gallium nitride GaN, Ag on the Ga site (AgGa), charge +1, spin 3/2, about C3v symmetry, nucleus: Ga with 4 N at 1.93 to 1.95 Å, 3.24 Å from the atom with the most spin, mean of 6 alike / HSE06 (remark: the isotropic part lacks core polarization) / principal value of A(⁶⁹Ga) closest to zero: -23.4 MHz / ⁶⁹Ga principal hyperfine coupling constant (second largest in magnitude): -24.6 MHz / gallium-69 hyperfine parameter along the principal axis of strongest coupling: -25.7 MHz